DFT results

## amorphous InZnO_x (In/Zn = 5/1), O atom (bonded to 3 In and 1 Zn; 3.86 Å from the defect) at interstitial H (charge +1; as a hydroxyl; nearest metals Zn at 2.5 Å, In at 2.6 Å, In at 2.6 Å, In at 3.0 Å and Zn at 3.2 Å)
r2SCAN results
remark: such values missed their lab check; a learned potential made the glass
¹⁷O NMR quadrupolar coupling parameter C_Q: -3.52 MHz
EFG tensor asymmetry: 0.69

## amorphous GaZnO_x (Ga/Zn = 5/1), O atom (bonded to 3 Ga; 2.79 Å from the defect) at an O vacancy holding two H (charge +2; as one H on metal and a hydroxyl; the missing O was bonded to 3 Ga; nearest metals Ga at 1.8 Å, Ga at 2.0 Å, Ga at 2.2 Å, Ga at 3.1 Å and Zn at 3.6 Å)
HSE06 on r2SCAN geometries results
remark: such values missed their lab check; a learned potential made the glass
¹⁷O NMR quadrupolar coupling parameter C_Q: 4.51 MHz

## amorphous In-Ga-Zn oxide (In:Ga:Zn = 3:1:1), O atom (bonded to 2 In, 1 Ga and 1 Zn; 2.79 Å from the defect) at an O vacancy with one H 3.6 Å away (charge -1; as H on metal; the missing O was bonded to 2 In and 1 Zn; the metals nearest to the vacant site are In at 1.6 Å, In at 2.1 Å, In at 2.2 Å, Zn at 2.6 Å and Zn at 3.1 Å)
LAK on r2SCAN geometries results
remark: such values missed their lab check; a learned potential made the glass; it may ionize in a larger cell; metals trap two of the electrons, and in HSE06 such forms are almost never as stable as charge +1
¹⁷O NMR quadrupolar coupling parameter C_Q: -2.06 MHz

## amorphous In-Ga-Zn oxide (In:Ga:Zn = 5:1:3), O atom (bonded to 4 In; 3.99 Å from the defect) at an O vacancy holding one H (charge +1; as H on metal; the missing O was bonded to 3 In and 1 Zn; nearest metals Zn at 1.9 Å, In at 2.1 Å, In at 2.2 Å, In at 2.8 Å and Zn at 3.0 Å)
r2SCAN results
remark: such values missed their lab check; a learned potential made the glass
¹⁷O NMR quadrupolar coupling parameter C_Q: -2.54 MHz
EFG tensor asymmetry: 0.77

## amorphous 5:1:6 indium-gallium-zinc oxide, O atom (bonded to 1 In and 3 Zn; 3.69 Å from the defect) at an O vacancy with one H 2.5 Å away (charge -1; as H on metal; the missing O was bonded to 2 In and 2 Zn; the metals nearest to the vacant site are In at 1.6 Å, In at 1.9 Å, In at 2.5 Å, Zn at 2.5 Å and Zn at 2.8 Å)
LAK on r2SCAN geometries results
remark: such values missed their lab check; a learned potential made the glass; it may ionize in a larger cell; metals trap two of the electrons, and in HSE06 such forms are almost never as stable as charge +1; includes a lasting rearrangement of the glass; the sign means little, as η is near 1
¹⁷O NMR quadrupolar coupling parameter C_Q: -1.79 MHz

## amorphous InZnO_x (In/Zn = 2/1), O atom (bonded to 3 In and 1 Zn; 2.76 Å from the defect) at an O vacancy holding one H (charge -1; as H on metal; the missing O was bonded to 4 In; nearest metals In at 1.7 Å, In at 2.4 Å, In at 2.5 Å, In at 2.5 Å and Zn at 2.8 Å)
LAK on r2SCAN geometries results
remark: such values missed their lab check; a learned potential made the glass; it may ionize in a larger cell; metals trap two of the electrons, and in HSE06 such forms are almost never as stable as charge +1; includes a lasting rearrangement of the glass
¹⁷O NMR quadrupolar coupling parameter C_Q: -1.74 MHz

## amorphous InGaO_x (In/Ga = 1/2), O atom (bonded to 4 Ga; 2.77 Å from the defect) at an O vacancy holding one H (charge +1; as H on metal; the missing O was bonded to 1 In and 2 Ga; nearest metals Ga at 1.8 Å, Ga at 1.9 Å, In at 2.1 Å, Ga at 3.0 Å and Ga at 3.3 Å)
HSE06 on r2SCAN geometries results
remark: such values missed their lab check; a learned potential made the glass
¹⁷O NMR quadrupolar coupling parameter C_Q: -3.05 MHz

## amorphous 1:3:6 indium-gallium-zinc oxide, O atom (bonded to 4 Zn at 1.93 to 2.11 Å), pristine, quenched model 7
LAK on r2SCAN geometries results
remark: such values missed their lab check; a learned potential made the glass
¹⁷O NMR quadrupolar coupling parameter C_Q: 1.41 MHz

## amorphous In-Ga-Zn oxide (In:Ga:Zn = 1:4:1), O atom (bonded to 2 Ga and 1 Zn at 1.81 to 1.95 Å), defect-free, quenched sample 6
LAK on r2SCAN geometries results
remark: such values missed their lab check; a learned potential made the glass
¹⁷O NMR quadrupolar coupling parameter C_Q: 4.62 MHz

## amorphous GaZnO_x (Ga/Zn = 1/1), O atom (of a hydroxyl; neighbours Ga at 1.87 Å (which has 4 O), Zn at 2.04 Å (4 O); H at 0.967 Å; 0.97 Å from the defect) at an O vacancy holding two H (charge +2; as one H on metal and a hydroxyl; the missing O was bonded to 2 Ga and 1 Zn; nearest metals Zn at 1.7 Å, Ga at 1.8 Å, Ga at 3.0 Å, Ga at 3.1 Å and Ga at 3.6 Å)
LAK on r2SCAN geometries results
remark: such values missed their lab check; a learned potential made the glass; includes a lasting rearrangement of the glass; the sign means little, as η is near 1
¹⁷O NMR quadrupolar coupling parameter C_Q: 6.93 MHz
EFG tensor asymmetry: 0.95

## amorphous 10:1:1 indium-gallium-zinc oxide, O atom (bonded to 3 In; 2.89 Å from the defect) at interstitial H (charge -1; as H on metal; nearest metals In at 1.8 Å, In at 2.6 Å, In at 2.9 Å, In at 3.0 Å and In at 3.1 Å)
r2SCAN results
remark: such values missed their lab check; a learned potential made the glass; the structure isn't a minimum in HSE06; usually not the lowest form at this charge; the sign means little, as η is near 1
¹⁷O NMR quadrupolar coupling parameter C_Q: -5.35 MHz
EFG tensor asymmetry: 0.98

## amorphous GaZnO_x (Ga/Zn = 1/5), O atom (bonded to 4 Zn; 3.18 Å from the defect) at interstitial H (charge +1; as a hydroxyl; nearest metals Zn at 2.3 Å, Zn at 2.5 Å, Zn at 2.5 Å, Zn at 2.6 Å and Zn at 2.7 Å)
r2SCAN results
remark: such values missed their lab check; a learned potential made the glass
¹⁷O NMR quadrupolar coupling parameter C_Q: 2.23 MHz
EFG tensor asymmetry: 0.47

## amorphous In-Zn oxide (In:Zn = 1:5), O atom (bonded to 3 Zn; to 4 Zn without the defect; 2.44 Å from the defect) at an O vacancy (charge 0; the missing O was bonded to 4 Zn; nearest metals Zn at 1.6 Å, Zn at 1.8 Å, Zn at 1.8 Å, Zn at 2.2 Å and Zn at 2.7 Å)
LAK on r2SCAN geometries results
remark: such values missed their lab check; a learned potential made the glass; it may ionize in a larger cell; the sign means little, as η is near 1
¹⁷O NMR quadrupolar coupling parameter C_Q: -2.77 MHz

## amorphous InZnO_x (In/Zn = 1/2), O atom (bonded to 2 In and 2 Zn at 1.94 to 2.18 Å), pristine, quenched model 7
r2SCAN with semicore states results
remark: such values missed their lab check; a learned potential made the glass
¹⁷O NMR quadrupolar coupling parameter C_Q: -2.15 MHz

## amorphous 3:2:1 indium-gallium-zinc oxide, O atom (bonded to 1 Ga and 3 Zn at 1.88 to 2.05 Å), pristine, quenched model 8
r2SCAN with semicore states results
remark: such values missed their lab check; a learned potential made the glass
¹⁷O NMR quadrupolar coupling parameter C_Q: -2.16 MHz

## reduced-density amorphous InGaZnO₄ (ρ = 4.75 g cm⁻³), O atom (bonded to 1 Ga and 2 Zn; 2.69 Å from the defect) at an O vacancy with one H 4.3 Å away (charge +1; as H on metal; the missing O was bonded to 2 In and 1 Ga; the metals nearest to the vacant site are Ga at 1.9 Å, In at 2.4 Å, In at 2.9 Å, Zn at 3.3 Å and Zn at 4.0 Å)
LAK on r2SCAN geometries results
remark: such values missed their lab check; a learned potential made the glass
¹⁷O NMR quadrupolar coupling parameter C_Q: -3.89 MHz

## amorphous In2O3, O atom (bonded to 4 In; 3.42 Å from the defect) at an O vacancy with one H 3.8 Å away (charge -1; as H on metal; the missing O was bonded to 3 In; the metals nearest to the vacant site are In at 1.8 Å, In at 1.9 Å, In at 2.2 Å, In at 3.5 Å and In at 3.5 Å)
r2SCAN results
remark: such values missed their lab check; a learned potential made the glass; it may ionize in a larger cell; metals trap two of the electrons, and in HSE06 such forms are almost never as stable as charge +1
¹⁷O NMR quadrupolar coupling parameter C_Q: 1.52 MHz
EFG tensor asymmetry: 0.56

## amorphous InGaO_x (In/Ga = 3/1), O atom (bonded to 2 In and 1 Ga; 2.65 Å from the defect) at an O vacancy holding two H (charge 0; as two H on metals; the missing O was bonded to 2 In and 2 Ga; nearest metals Ga at 1.8 Å, In at 2.3 Å, Ga at 2.5 Å, In at 2.6 Å and Ga at 3.5 Å)
HSE06 on r2SCAN geometries results
remark: such values missed their lab check; a learned potential made the glass
¹⁷O NMR quadrupolar coupling parameter C_Q: 6.25 MHz

## amorphous-phase Ga₂O₃, O atom (bonded to 4 Ga; 3.67 Å from the defect) at an O vacancy holding one H (charge -1; as H on metal; the missing O was bonded to 3 Ga; nearest metals Ga at 1.5 Å, Ga at 1.7 Å, Ga at 2.0 Å, Ga at 3.1 Å and Ga at 3.3 Å)
r2SCAN results
remark: such values missed their lab check; a learned potential made the glass; metals trap two of the electrons
¹⁷O NMR quadrupolar coupling parameter C_Q: 1.44 MHz
EFG tensor asymmetry: 0.53

## amorphous InZnO_x (In/Zn = 1/3), O atom (bonded to 4 Zn; 3.95 Å from the defect) at an O vacancy (charge +2; the missing O was bonded to 3 In and 1 Zn; nearest metals In at 2.0 Å, Zn at 2.3 Å, In at 2.4 Å, In at 2.7 Å and In at 3.5 Å)
LAK on r2SCAN geometries results
remark: such values missed their lab check; a learned potential made the glass; includes a lasting rearrangement of the glass
¹⁷O NMR quadrupolar coupling parameter C_Q: 2.32 MHz

## amorphous 2:1:3 indium-gallium-zinc oxide, O atom (bonded to 3 In and 1 Zn; 3.76 Å from the defect) (the lower in coupling of 2 such) at interstitial H (charge -1; as a hydroxyl; nearest metals Zn at 2.3 Å, Zn at 2.4 Å, Ga at 2.7 Å, Zn at 2.9 Å and Ga at 3.0 Å)
LAK on r2SCAN geometries results
remark: such values missed their lab check; a learned potential made the glass; it may ionize in a larger cell; metals trap two of the electrons, and in HSE06 such forms are almost never as stable as charge +1
¹⁷O NMR quadrupolar coupling parameter C_Q: 2.20 MHz

## amorphous InGaO_x (In/Ga = 2/1), O atom (bonded to 2 In and 1 Ga; 3.37 Å from the defect) at an O vacancy holding two H (charge 0; as two H on metals; the missing O was bonded to 2 In and 2 Ga; nearest metals Ga at 2.0 Å, Ga at 2.0 Å, In at 2.6 Å, In at 2.6 Å and Ga at 3.5 Å)
r2SCAN results
remark: such values missed their lab check; a learned potential made the glass
¹⁷O NMR quadrupolar coupling parameter C_Q: 4.98 MHz
EFG tensor asymmetry: 0.06

## amorphous GaZnO_x (Ga/Zn = 2/1), O atom (bonded to 3 Ga; 3.62 Å from the defect) at an O vacancy with one H 3.4 Å away (charge +1; as H on metal; the missing O was bonded to 2 Ga and 1 Zn; the metals nearest to the vacant site are Ga at 1.7 Å, Ga at 2.0 Å, Zn at 2.1 Å, Ga at 3.3 Å and Zn at 3.4 Å)
LAK on r2SCAN geometries results
remark: such values missed their lab check; a learned potential made the glass
¹⁷O NMR quadrupolar coupling parameter C_Q: 4.40 MHz

## amorphous In-Ga oxide (In:Ga = 1:1), O atom (bonded to 1 In and 2 Ga; to 2 In and 1 Ga without the defect; 3.98 Å from the defect) at interstitial H (charge -1; as a hydroxyl; nearest metals Ga at 2.4 Å, In at 2.7 Å, In at 2.8 Å, Ga at 3.0 Å and Ga at 3.1 Å)
HSE06 on r2SCAN geometries results
remark: such values missed their lab check; a learned potential made the glass; it may ionize in a larger cell; metals trap two of the electrons, and in HSE06 such forms are almost never as stable as charge +1
¹⁷O NMR quadrupolar coupling parameter C_Q: 4.72 MHz